Calculated properties

AsSnTe3 in R3m was studied in PBEsol, where its logarithmic average phonon frequency ω_log equals 8.3 meV, its clean-limit London penetration depth equals 55 nm, its superconducting coherence length in the clean limit equals 232 nm, its superconducting gap variation over the Fermi surface equals 38 % and its twice the first moment of the Eliashberg function α²F(ω) equals 73 meV². In in Fm-3m (spin-orbit: if heavy) was studied in r²SCAN, where its logarithmic average phonon frequency ω_log equals 4.5 meV, its r2SCAN London penetration depth λ_L in the clean limit, including any SOC correction equals 29 nm, its ξ_clean (r²SCAN, incl. spin-orbit coupling correction, if any) equals 128 nm, its relative width of the superconducting gap distribution on the Fermi surface in r2SCAN, with any spin-orbit coupling correction equals 26 % and its electron–phonon coupling constant times mean square phonon energy (r2SCAN, including any spin–orbit correction) equals 63 meV². Within PBEsol, La3PtSi2 in Pnma is found to have a logarithmic average phonon frequency ω_log of 10.6 meV, a clean-limit London penetration depth of 156 nm, a superconducting coherence length in the clean limit of 460 nm and a twice the first moment of the Eliashberg function α²F(ω) of 96 meV². CaNbN2 in R-3m was studied in PBEsol, where its logarithmic average phonon frequency ω_log equals 22.3 meV, its clean-limit London penetration depth equals 58 nm, its superconducting coherence length in the clean limit equals 16 nm, its superconducting gap variation over the Fermi surface equals 21 % and its twice the first moment of the Eliashberg function α²F(ω) equals 1347 meV². Sc3RuSi3 in C2/m (spin-orbit: if heavy) was studied in r²SCAN, where its logarithmic average phonon frequency ω_log equals 24.2 meV and its electron–phonon coupling constant times mean square phonon energy (r2SCAN, including any spin–orbit correction) equals 211 meV². Within r²SCAN, Zr4ZnGa3 in Imm2 is found to have a logarithmic average phonon frequency ω_log of 13.2 meV, a r2SCAN London penetration depth λ_L in the clean limit of 72 nm, a coherence length ξ of the defect-free superconductor calculated with the r2SCAN functional of 394 nm and an electron–phonon coupling constant times mean square phonon energy in r2SCAN of 130 meV². Within PBEsol, Hf3Si2 in P4/mbm is found to have a logarithmic average phonon frequency ω_log of 17.4 meV, a clean-limit London penetration depth of 61 nm, a superconducting coherence length in the clean limit of 1696 nm and a twice the first moment of the Eliashberg function α²F(ω) of 211 meV². Within PBEsol, CaDy4Zn5 in P4/mmm is found to have a logarithmic average phonon frequency ω_log of 10.1 meV, a clean-limit London penetration depth of 81 nm, a superconducting coherence length in the clean limit of 85 nm, a superconducting gap variation over the Fermi surface of 35 % and a twice the first moment of the Eliashberg function α²F(ω) of 102 meV². Within r²SCAN, Hf4N3 in I4/mmm is found to have a logarithmic average phonon frequency ω_log of 16.9 meV, a r2SCAN London penetration depth λ_L in the clean limit of 58 nm, a coherence length ξ of the defect-free superconductor calculated with the r2SCAN functional of 66 nm, a superconducting gap variation over the Fermi surface (r2SCAN) of 39 % and an electron–phonon coupling constant times mean square phonon energy in r2SCAN of 780 meV². Within PBEsol, CN3Ti4 in R-3m is found to have a logarithmic average phonon frequency ω_log of 39.2 meV, a clean-limit London penetration depth of 38 nm, a superconducting coherence length in the clean limit of 140 nm, a superconducting gap variation over the Fermi surface of 47 % and a twice the first moment of the Eliashberg function α²F(ω) of 1189 meV². Within PBEsol, Zr2Nb2C3 in C2/m is found to have a logarithmic average phonon frequency ω_log of 33.7 meV and a twice the first moment of the Eliashberg function α²F(ω) of 573 meV². Within r²SCAN, As2CaZr in I4_1/amd (spin-orbit: if heavy) is found to have a logarithmic average phonon frequency ω_log of 14.6 meV and an electron–phonon coupling constant times mean square phonon energy (r2SCAN, including any spin–orbit correction) of 65 meV².